DFT results

[DFT (r2SCAN)] MgZn₂O₃ (Imm2), at T = 300 K: frequency below which heat is carried in 100 nm grains (50%) = 98 cm-1, frequency below which heat is carried in 100 nm grains (90%) = 224 cm-1
[DFT (r2SCAN)] SrGe₄O₉ (P321): largest shear thickness coupling k2 = 0.1 %, largest clamped film e31f = 0.10 C/m², largest harvesting figure = 0.1 GPa
[r2SCAN + SOC] SrYAuTe₃ (P2₁/m), positive charge carriers (holes) (remark: The undoped crystal's own electrons and holes change the coefficient by 10 μV/K or more up to 10¹⁸ per cm³ at 600 K and up to 10¹⁹ at 900 K, and the second set's often at heavier doping and lower temperature too. Those values hang on the gap, and on giving electrons and holes the same relaxation time. r2SCAN usually makes a gap too narrow. HSE06 gives these bands a gap of 0.79 eV): Seebeck coefficient at 600 K (doping 1e+18 per cm³) = 436 μV/K, Seebeck coefficient at 600 K (doping 1e+19 per cm³) = 312 μV/K, Seebeck coefficient at 600 K (doping 1e+20 per cm³) = 143 μV/K, Seebeck coefficient at 600 K (doping 1e+21 per cm³) = 34 μV/K
[HSE06 + SOC] hexagonal La₂O₂S, CB electrons: highest power factor over relaxation time (with a coefficient of at least 100 microvolt per K, 300 K) = 9.0 ×10¹⁰ W/(m K² s)
[r2SCAN+rVV10] WOBr₄ (I4): mean phonon frequency (W) = 160 cm-1, mean phonon frequency (O) = 491 cm-1, mean phonon frequency (Br) = 120 cm-1
[DFT (r2SCAN)] ZnV₂Te₂O₁₀ (P-1): isochoric specific heat at 298 K = 0.480 J/(g K)
[DFT (r2SCAN)] La₄Bi₂O₉ (P1), at T = 300 K: cubic forces at classical thermal displacements percent of harmonic = 17, four phonon percent of heat carrying phonons scattering = 15, tunnelling percent of conductivity = 29
[DFT (r2SCAN)] Ga3PSe3 (Pmn21), at 300 K: cubic forces at classical thermal displacements percent of harmonic = 17, four phonon percent of heat carrying phonons scattering = 14, tunnelling percent of conductivity = 1
[r2SCAN+rVV10] Bi2SbSe3 (P-3m1) (remark: may be too low, without LO-TO splitting): highest phonon frequency = 195 cm-1
[r2SCAN+U] Sr₂CrO₄Cl (Pbcm): highest phonon frequency = 911 cm-1, highest longitudinal phonon frequency at gamma = 900 cm-1, mean phonon frequency = 310 cm-1, Debye temperature of the mean phonon frequency = 595 K, widest phonon gap = 268 cm-1, zero point energy = 57.6 meV/atom
[DFT (r2SCAN)] α-BiB3O6 (C2) (remark: signs depend on the cell's orientation): second-harmonic coefficient (d14) = -2.21 pm/V, second-harmonic coefficient (d22) = -2.18 pm/V, second-harmonic coefficient (d16) = -0.66 pm/V, second-harmonic coefficient (d23) = -0.34 pm/V
[DFT (r2SCAN)] Li₂RhF₆ (P4₂/mnm) (remark: In frozen waves, with the same functional and other k-points, the mode nearest to the one at 516i cm⁻¹ lies at 483i, so that frequency is doubtful; In frozen waves, with the same functional and other k-points, the mode nearest to the one at 470 cm⁻¹ lies at 429, so that frequency is doubtful): bulk modulus = 57 GPa
[PBEsol+U] CaLa3Ti4O12 (Pm): static dielectric constant = 28.0
[r2SCAN+rVV10] Bi₃O₂S₃ (I4/mmm): percent change of axes for 1 percent of volume (a) = 0.21, percent change of axes for 1 percent of volume (c) = 0.57
[HSE06 + SOC] CaCd₂Sb₂ (P-3m1): undoped carriers of each sign (300 K) = 7.9e+13 per cm³, undoped carriers of each sign (600 K) = 8.8e+16 per cm³, undoped carriers of each sign (900 K) = 1.3e+18 per cm³
[HSE06 + SOC] erlichmanite (OsS₂), CB electrons: Seebeck coefficient at 300 K (doping 1e+18 per cm³) = -322 μV/K, Seebeck coefficient at 300 K (doping 1e+19 per cm³) = -142 μV/K, Seebeck coefficient at 300 K (doping 1e+20 per cm³) = -39 μV/K
[DFT (r2SCAN)] RuSi₂ (Cmce) (remark: without LO-TO splitting): highest zone-center phonon = 476 cm⁻¹
[DFT (r2SCAN)] Mg₂HgSe₃ (Cc): refractive indices for light polarised (along b) = 2.351, refractive indices for light polarised (at θ = 87° from z and φ = 180° from x) = 2.359, refractive indices for light polarised (at θ = 3° from z and φ = 0° from x) = 2.391
[DFT (r2SCAN)] strontium feldspar (SrAl₂Si₂O₈): rms displacement at 298 K (Si, a) = 0.077 Å, rms displacement at 298 K (Si, b) = 0.083 Å, rms displacement at 298 K (Si, c) = 0.077 Å, rms displacement at 298 K (O, a) = 0.107 Å, rms displacement at 298 K (O, b) = 0.110 Å, rms displacement at 298 K (O, c) = 0.103 Å
[DFT (r2SCAN)] wurtzite InN (P6₃mc): mean linear thermal expansion (200 K) = 2.5 ppm/K, mean linear thermal expansion (300 K) = 3.9 ppm/K, mean linear thermal expansion (400 K) = 4.6 ppm/K, mean linear thermal expansion (500 K) = 5.0 ppm/K, mean linear thermal expansion (700 K) = 5.4 ppm/K, mean linear thermal expansion (1000 K) = 5.6 ppm/K; vs measured: linear thermal expansion coefficient = 3.83 10⁻⁶/K
[DFT (r2SCAN)] β-Li₃TaO₄: rms displacement along one axis at 0 K (Li) = 0.088 Å, rms displacement along one axis at 0 K (Ta) = 0.028 Å, rms displacement along one axis at 0 K (O) = 0.054 Å
[r2SCAN+U] EuFeTeO₆ (P-31c), at T = 300 K: cubic forces at classical thermal displacements percent of harmonic = 15, four phonon percent of heat carrying phonons scattering = 3, tunnelling percent of conductivity = 6
[HSE06 + SOC] HgZn3Se4 (Pmn21), electrons: Seebeck coefficient at 300 K (doping 1e+18 per cm³) = -224 μV/K, Seebeck coefficient at 300 K (doping 1e+19 per cm³) = -77 μV/K
[HSE06 + SOC] zircon-type TaBO₄, positive charge carriers (holes): Seebeck coefficient at 600 K (doping 1e+18 per cm³) = 711 μV/K, Seebeck coefficient at 600 K (doping 1e+19 per cm³) = 513 μV/K, Seebeck coefficient at 600 K (doping 1e+20 per cm³) = 316 μV/K, Seebeck coefficient at 600 K (doping 1e+21 per cm³) = 136 μV/K
[r2SCAN+U] CuCr(PO₄)₂ (P2₁/m): rms displacement along one axis at 298 K (Cu) = 0.070 Å, rms displacement along one axis at 298 K (Cr) = 0.063 Å, rms displacement along one axis at 298 K (P) = 0.063 Å, rms displacement along one axis at 298 K (O) = 0.080 Å
[DFT (r2SCAN)] Sm₂O₂Se (P-3m1): electron Frohlich coupling = 1.57, electron polaron binding = 80 meV, electron polaron mass = 0.82 m_e, hole Frohlich coupling = 1.95, hole polaron binding = 100 meV, hole polaron mass = 1.3 m_e
[DFT (r2SCAN)] kagome Fe3Sn2 (R-3m): mean phonon frequency (Fe) = 178 cm-1, mean phonon frequency (Sn) = 127 cm-1
[r2SCAN and r2SCAN+rVV10] 2H-GaSb: electronic permittivity = 13.9, ionic permittivity = 1.02, refractive index = 3.73, birefringence = 0.049, reflectance below the gap = 0.334, electronic polarisability = 11.0 Å³ per formula unit; vs measured: GaSb (F-43m): refractive index = 3.9; GaSb (cubic, F-43m): electronic permittivity = 14.44 (298 K)
[DFT (r2SCAN)] Sc4Zr3O12 (P-1), at 600 K: lattice thermal conductivity (a) = 2.2 W/(m K), lattice thermal conductivity (b) = 2.3 W/(m K), lattice thermal conductivity (c) = 2.2 W/(m K)
[DFT (r2SCAN)] CaMg2As2 (P-3m1): rms displacement along one axis (Mg, 0 K) = 5.7 pm, rms displacement along one axis (Mg, 300 K) = 9.7 pm, rms displacement along one axis (Ca, 0 K) = 5.4 pm, rms displacement along one axis (Ca, 300 K) = 10.2 pm, rms displacement along one axis (As, 0 K) = 4.2 pm, rms displacement along one axis (As, 300 K) = 8.6 pm
[DFT (r2SCAN)] ordered LiTe₀.₅S₁.₅ (P2₁/c): mean longitudinal polar phonon = 36 meV
[r2SCAN + SOC] Sr6YSc(BO3)6 (R-3), holes (remark: The holes are so heavy that they may hop rather than move in bands, which the calculation assumes): Seebeck coefficient at 300 K (doping 1e+18 per cm³) = 775 μV/K, Seebeck coefficient at 300 K (doping 1e+19 per cm³) = 577 μV/K, Seebeck coefficient at 300 K (doping 1e+20 per cm³) = 378 μV/K, Seebeck coefficient at 300 K (doping 1e+21 per cm³) = 176 μV/K